Computed values

formula	symmetry	system	functional	surface energy γ [J/m²]
FeCo	C2/m	(100) surface plane, 4.2 Å film	MEAM (force field)	2.45